| Compound | Space group | System | Theory | Remark | Result |
|---|---|---|---|---|---|
| polar orthorhombic (Pca21) Hf0.5Zr0.5O2 with Ti on 12.5% of the cation sites | - | clamped to the polar phase's (001) plane at -2% biaxial strain, in its own lowest orientation, one quasi-random Hf14Zr14Ti4O64 cell | HSE06 on r²SCAN+rVV10 geometries | not checked against measurements | highest occupied state relative to that of the polar Pca2_1 film (anion alignment) -0.05 eV; ΔE_CBM vs polar Pca21 film (anion alignment) -0.08 eV |
| clean (110) facet of RuAl | - | ordered monolayer of the thiol C8H18S (R-SH → RS* + ½ H2, R = octyl), 3.19 molecules per nm², 2 per cell | rev-vdW-DF2 | not checked against measurements; r2SCAN+rVV10's magnetism here may be an artefact | per-molecule reaction energy ΔEr (from the uncoated surface and gaseous reactant, ΔEr < 0 favorable) -2.76 eV; area-normalized reaction energy with respect to the uncoated substrate and the vapor (negative values favorable) -8.8 eV/nm²; bare-surface work function Φ0 4.96 eV |
| SiO2 film on the Si(110) substrate | - | O atom (bonded to 2 Si at 1.63 to 1.67 Å with an angle of 134°; 2.9 Å from the defect's centre; 0.3 Å into the amorphous SiO2 from the interface) at a Si dangling bond (backed by two O and one Si) with added OH (charge 0; 1.6 Å into the amorphous SiO2 from the interface) in a stack | r²SCAN ΔSCF on HSE06 geometries | atoms' shifts narrowly missed their lab check; one small model of the interface | O 1s core-level shift relative to the same atom in the defect-free structure 0.20 eV |
| amorphous In-Ga-Zn oxide (In:Ga:Zn = 1:2:1) | - | O atom (bonded to 3 In and 1 Zn; 3.49 Å from the defect) at interstitial H (charge -1; as a hydroxyl; nearest metals Ga at 2.5 Å, In at 2.7 Å, In at 3.0 Å, Ga at 3.1 Å and Zn at 3.1 Å) | r²SCAN | such values missed their lab check; a learned potential made the glass; it may ionize in a larger cell; metals trap two of the electrons, and in HSE06 such forms are almost never as stable as charge +1 | nuclear quadrupole coupling constant C_Q of ¹⁷O 1.60 MHz; EFG asymmetry parameter η 0.84 |
| [VO(H3SiO4)(H2O)4]+ in aqueous media | - | distorted octahedral, doublet, ligand bound by 1 O, protonated at O ×3; ligand, in any protonation state: silicate | ωB97M-V/SMD//B3LYP-D4 with no outer waters | - | intrinsic atomic orbital partial charge on vanadium 1.43 e; Σq_IAO over the H3SiO4 ligand -0.49 e; average IAO charge per water ligand 0.15 e; q_IAO(O_oxo) -0.52 e; net atomic charge of the most positive H from IAO population analysis 0.447 e; Nα − Nβ on V 1.11 |
| outward migration of oxygen at the Al/Co-terminated (110) surface of CoAl | - | the most weakly bound atom of an adsorbed layer of 4.4 O atoms/nm² (3 per cell), with the others left on the surface, from its most stable site 2.15 to 4.3 Å deep to that up to 2.15 Å deep | rev-vdW-DF2 | not checked against measurements; magnetic, but relaxed without spin; not the effective barrier, as the route passes a lower minimum that would trap the atom | energy of the saddle point relative to the starting site, without zero-point energy 0.09 eV |
| alpha-quartz SiO2 | P3221 | Al on Si's site next to S on O's site, in its lowest form at each charge | r²SCAN | the supercell may bias an open shell's anisotropy; not checked against measurements | P_min (q = 0), lowest principal value of the elastic dipole tensor Pij (P > 0 for expansion) 1.6 eV; middle principal value of the elastic dipole tensor Pij at q = 0 (positive = expands the crystal) 4.9 eV; elastic dipole tensor, max. principal value (q = 0, > 0 for expansion) 8.9 eV |
| orthorhombic Si2N2O | Cmc21, #36 | Ge at the Si position (GeSi), net spin 0 μB at charge 0 and 1 μB at charge -1 | HSE | one charge is never the lowest (negative U) | charge-state transition level (−1/0) referenced to the VBM 6.01 eV; charge-state transition level (−1/0) under the CBM 0.58 eV |
| SiH2I2* dissociation to SiHI2* + H* over Si-precovered, Si-terminated tetragonal WSi2(112) (14.5 adatoms/nm²) | - | 1.24 nm² cell | harmonic transition-state theory on optB88-vdW//rev-vdW-DF2 | the same calculation in rev-vdW-DF2 missed its lab check on clean surfaces' barriers; the surface itself rearranges; the layer rearranges into a lower form than its reference; the search may have missed a lower arrangement of the layer | common logarithm of the reaction probability per molecule striking the surface from the gas at 300 °C 0.0 |
| the third transition state in the aqueous oxidation of the Si-Si bond of Si(OH)3-Si(SiH3)3 (a cluster model of silicon) by peracetic acid | - | 3 further explicit waters, etchant at 1 mol/L, multistep oxidation; at this point: Si-O forms, Si-Si breaks, O-O breaks and H transfer | B3LYP-D4/C-PCM | - | Si–Si distance to the leaving group 2.428 Å; imaginary frequency magnitude 421 cm-1 |
| outdiffusion of nitrogen at the PtSi(011) surface with Si termination | - | axes b < a < c, 1.3 N atoms/nm², from its most stable site 2.37 to 4.73 Å deep to that up to 2.37 Å deep | r²SCAN+rVV10 + harmonic transition-state theory on rescaled rev-vdW-DF2 geometries and vibrations | not checked against measurements | log₁₀ rate constant (s⁻¹) at 200 °C 2.5; log₁₀ rate constant (s⁻¹) at 300 °C 4.4; log₁₀ rate constant (s⁻¹) at 400 °C 5.7 |
| Ni2Al3 | P-3m1 | free-standing 2.84 nm thick (10-10) film, 25 atomic layers, both faces Al-terminated | r²SCAN | - | N(EF) 0.251 states/(eV atom) |
| free-standing (100) slab of polar orthorhombic (Pca21) HfO2 with 6 cation layers | - | polar axis c, 1×2 cell, bare, doped with 1 Al for Hf and 1 F for O per 51 Å² cell, dopants in the outermost cation layer | LDA on r²SCAN+rVV10 geometries | the same calculation in r2SCAN+rVV10 missed its lab check; the doped film is only metastable with the dopants in the middle; includes a rearrangement of a face with the dopants in the middle | E(Al in the given layer) − E(Al at the film center) -1.402 eV per Al |
| monoclinic HfO2 | P21/c, #14 | Si-Sc pair (SiHf–ScHf), charge -1 | r²SCAN | such values missed their lab check | initial-state O 1s BE shift vs. pristine bulk (one atom, 4.3 Å from defect center) -0.81 eV |
| cubic ordered In0.25Al0.75P | P-43m, #215 | Sn at the P position (SnP), an ordered alloy | DD-RSH-CAM | - | nearest-neighbour Sn–Al distance, charge state +2 2.64 Å; Δr(Sn) from the lattice site, q = +2 0.35 Å; nearest-neighbour Sn–Al distance, charge state +1 2.61 Å; Δr(Sn) from the lattice site, q = +1 0.24 Å; nearest-neighbour Sn–Al distance, charge state 0 2.58 Å; Δr(Sn) from the lattice site, q = 0 0.10 Å |
| a-GaZnO (Ga:Zn = 1:2) | - | O atom (neighbours Zn at 1.89 Å (which has 4 O), Zn at 1.92 Å (4 O), Zn at 1.94 Å (3 O), Zn at 2.14 Å (4 O); 3.03 Å from the defect) at interstitial H (charge -1; as H on metal; nearest metals Zn at 1.6 Å, Zn at 2.0 Å, Zn at 2.7 Å, Zn at 2.9 Å and Zn at 3.0 Å) | r²SCAN ΔSCF | not checked against measurements; a learned potential made the glass; usually not the lowest form at this charge; includes a lasting rearrangement of the glass; without the cell's charged background, about 0.2 eV higher per unit of positive charge | O 1s binding energy relative to the average for oxygen in the defect-free film -0.12 eV |
| zinc-blende ZnS | F-43m, #216 | Na hopping between interstitial positions, path: the lowest for long-range travel, charge +1 | HSE | not checked against measurements | lowest eigenvalue of the saddle-point elastic dipole tensor relative to the orientation-averaged ground state (positive for lattice expansion) -1.5 eV; intermediate principal component of the activation elastic dipole, saddle point minus orientation-averaged ground state (positive if it expands the crystal) 4.4 eV; ΔP_max, largest principal elastic dipole of the transition state after subtracting the orientation-averaged ground-state dipole (positive for dilatation of the crystal) 9.3 eV |
| Ge(111), with one H on each top Ge atom | - | etch step (*Ge)SiBr3 + H2O(g) → *GeH + SiBr3(OH)(g) (H2O breaking the last Si-Ge back bond), 1.25 nm² cell | rev-vdW-DF2//r²SCAN+rVV10 | not checked against measurements | adsorption energy ΔE_ads of the unreacted species (more negative = more strongly bound) -0.20 eV; net energy change from isolated reactants to isolated products -0.17 eV; reaction energy before product desorption (relative to isolated reactants) -0.52 eV; energy required to desorb the volatile reaction product 0.35 eV |
| amorphous In-Ga-Zn oxide (In:Ga:Zn = 1:4:1) | - | O atom (bonded to 2 Ga and 1 Zn; 3.10 Å from the defect) at an O vacancy (charge 0; the missing O was bonded to 3 Ga; nearest metals Ga at 1.5 Å, Ga at 1.6 Å, Ga at 2.6 Å, Ga at 3.5 Å and Zn at 3.5 Å) | r²SCAN | such values missed their lab check; a learned potential made the glass | nuclear quadrupole coupling constant C_Q of ¹⁷O 4.35 MHz; EFG asymmetry parameter η 0.71 |
| orthorhombic rhodium silicide RhSi | Pnma, #62 | vacancy-mediated Ag diffusion, on Si's site, paired with a vacancy of Si, axes b < a < c | optB86b-vdW on r²SCAN geometries | the same calculation in r2SCAN missed its lab check | Q at fixed vacancy concentration 0.40 eV |
| rutile TiO2 with 2 La_Ti and 1 V_O per 8-f.u. cell | - | lowest arrangement found, (101) film clamped to the lattice of MoO2, space group P1 | LDA | not checked against measurements; the rutile cell is probably only metastable; the rutile cell is partly reconstructed; for one orientation of the dopants; the film keeps a shear from its dopants' order | basal-parameter misfit strain imposed on the film plane (+ tensile, − compressive) -2.96 %; in-plane film strain due to the mismatch in c (positive if tensile) -9.04 % |
| NbB2 | P6/mmm | Cl trapped at a vacancy of B, Cl next to 1 B | PBEsol on rescaled r²SCAN geometries | not checked against measurements; the real crystal is probably full of vacancies, unlike this ideal one; the small cell strains the interstitial, raising its energy | ZPE-uncorrected E_bind(Cl_i–vacancy) with attraction taken as positive 3.42 eV; energy released when the vacancy captures an interstitial Cl atom (positive if exothermic, with r²SCAN zero-point correction) 3.45 eV |
| a-InGaO (In:Ga = 1:2) | - | O atom (of a hydroxyl; neighbours Ga at 1.92 Å (which has 4 O), In at 2.13 Å (6 O); H at 0.976 Å; 0.98 Å from the defect) at interstitial H (charge +1; as a hydroxyl; nearest metals Ga at 2.5 Å, In at 2.6 Å, Ga at 2.7 Å, Ga at 2.8 Å and In at 3.2 Å), 1 eV broadening, energy scale calibrated to ZnO's measured peak | LAK with a full core hole on r²SCAN geometries | such values missed their lab check; a learned potential made the glass | O K-edge absorption onset at a cross section of 0.25 Mb 533.76 eV; O K-edge XAS centroid (528–548 eV) 539.49 eV; oxygen K-edge absorption peak energy (1st of 2 peaks) 538.0 eV; energy position of oxygen K-edge XANES peak 2 of 2 544.5 eV |
| nitrided SiO2 on the polar faces of 4H-SiC | - | Si atom (bonded to 3 O at 1.65 to 1.66 Å and 1 Si at 2.58 Å; 1.6 Å from the defect's centre; 5.2 Å into the amorphous SiO2 from the interface at the Si face (0001) of 4H-SiC) at an O vacancy (charge 0; 3.9 Å into the amorphous SiO2 from the interface at the Si face (0001) of 4H-SiC) in a stack | PBEsol ΔSCF on HSE06 geometries | atoms' shifts narrowly missed their lab check; one small model of the interface; the frozen core made Si's shifts 12% too large in test molecules; includes this model's interface dipole | ΔBE(Si 2p) vs. the interior average of defect-free 4H-SiC 1.99 eV; initial-state contribution to the Si 2p core-level shift relative to the mean line position inside defect-free 4H-SiC 1.39 eV; Si 2p CLS, final-state part (ref. mean line inside defect-free 4H-SiC) 0.60 eV |
| Ir45Ta30N25 in the amorphous state | - | melt-quenched, atoms at rest | r²SCAN + Kubo-Greenwood on PBEsol geometries | this method missed its lab check on glasses; a learned potential made the glass | electrical resistivity in the T → 0 limit 249 μΩ-cm |
| amorphous InGaZnO4 with 6.9 OH per nm² | - | band of the Al-O stretch of O bonded to Al, Ga and In (mixed with the In-O stretch of O bonded to Al, Ga and In; one mode per cell) at the reacting site after the step O-AlMe(OiPr)* + H2O → O-Al(OH)(OiPr)* + CH4 (earlier: AlMe2(OiPr) monomer binds at O-H and loses Me as CH4), 1.2 nm² cell | rev-vdW-DF2 | not checked against measurements; one small patch, and a learned potential made the glass; the product may have lower forms | IR intensity per cell with the field normal to the surface 16 km/mol |
| adsorbed O3 on a bare β-Si3N4 (10-10) surface | - | coverage 0.76 per nm², intact | r²SCAN+rVV10 | not checked against measurements; a bond of the surface opens | Ead (negative values indicate attraction to the surface) -6.64 eV |
| bare wurtzite ZnO(10-10) | - | etch step SF4(g) → F (on 2 Zn) + SF3 (on 1 O) (SF4 breaking its S-F bond), 1.34 nm² cell | r²SCAN+rVV10 | - | highest occupied level of the slab relative to the vacuum level before reaction -5.91 eV; energy of the lowest unoccupied state of the initial slab, referenced to vacuum -4.68 eV; change in the slab's outward dipole per simulation cell from the unreacted surface to the products before desorption -0.34 e Å |
| fcc Rh Σ11 (113)[1-10] symmetric tilt grain boundary containing In solute | - | one solute atom per 0.84 nm² | GGA-PBEsol | only its sign in r2SCAN was checked against measurements | Δ(2γ_int) per solute atom in the Rice-Wang model, solute at its most stable site on either fracture surface (negative = embrittling) -1.30 eV |
| monoclinic ZrO2 | P21/c | Hf on Zr's site next to Ta on Zr's site, charge +1, atom: O with 1 Ta at 2.07 Å, 2 Zr at 2.18 to 2.32 Å and 1 Hf at 2.29 Å, 2.1 Å from the defect | PBEsol ΔSCF on r²SCAN geometries | such values missed their lab check | O 1s core-level shift relative to the same site in the perfect crystal 0.41 eV; O 1s core-level binding energy shift relative to the average over O sites in the perfect crystal 0.63 eV |
| ordered Hf0.5Zr0.5O2 | Pc, #7 | H-Ga pair (H_i–Ga_Hf), polar orthorhombic phase, Hf and Zr in alternate (001) planes, charge -1, spin 1/2, about C1 symmetry, nucleus: Hf with 7 O at 2.05 to 2.25 Å, 3.39 Å from the atom with the most spin | PBEsol on HSE06 geometries | this charge is never the stable one; the isotropic part lacks core polarization | isotropic component of the ¹⁷⁷Hf hyperfine tensor 3.16 MHz; ¹⁷⁷Hf anisotropic hyperfine parameter b (A∥ = a + 2b) 0.47 MHz |
| orthorhombic intermetallic ScPtGa | Pnma, #62 | (011) top surface, current in that plane and perpendicular to [100], single crystal with fully diffuse surfaces | r²SCAN + a Boltzmann size-effect model | not checked against measurements; its bulk resistivity comes from a calculation that missed its lab check | thin-film resistivity at 295 K and 5 nm thickness 62.8 μΩ-cm; thin-film resistivity at 295 K and 10 nm thickness 50.2 μΩ-cm; thin-film resistivity at 295 K and 20 nm thickness 43.8 μΩ-cm |